Within detailed balance with unit sticking on rev-vdW-DF2, the SiBr3I adsorbate on the Si termination of hexagonal MoSi2(10-11) (remark: this method missed its lab check on binding energies) is found to have a log10 of the desorption rate constant in s⁻¹ (200 °C) of 11.5, a log10 of the desorption rate constant in s⁻¹ (300 °C) of 12.4 and a log10 of the desorption rate constant in s⁻¹ (400 °C) of 13.0. CH3C(O)CHCCH2 adsorbed on the Mo(321) surface was studied in detailed balance with unit sticking on optB88-vdW//rev-vdW-DF2 (remark: the same calculation in rev-vdW-DF2 missed its lab check on binding energies), where its log10 of the desorption rate constant in s⁻¹ (200 °C) equals -27.5, its log10 of the desorption rate constant in s⁻¹ (300 °C) equals -19.2 and its log10 of the desorption rate constant in s⁻¹ (400 °C) equals -13.4. Within detailed balance with unit sticking on optB88-vdW//rev-vdW-DF2, Ru(PhEt)(chd) adsorbed on Ru(0001) (PhEt: ethylbenzene, chd: 1,3-cyclohexadiene) (remark: the same calculation in rev-vdW-DF2 missed its lab check on binding energies) is found to have a log10 of the desorption rate constant in s⁻¹ (200 °C) of -1.7, a log10 of the desorption rate constant in s⁻¹ (300 °C) of 1.7 and a log10 of the desorption rate constant in s⁻¹ (400 °C) of 4.1. IrO2 adsorbed on the Ir(211) surface was studied in detailed balance with unit sticking on RPBE//rev-vdW-DF2 (remark: the same calculation in rev-vdW-DF2 missed its lab check on binding energies), where its log10 of the desorption rate constant in s⁻¹ (200 °C) equals -23.3, its log10 of the desorption rate constant in s⁻¹ (300 °C) equals -16.0 and its log10 of the desorption rate constant in s⁻¹ (400 °C) equals -11.0.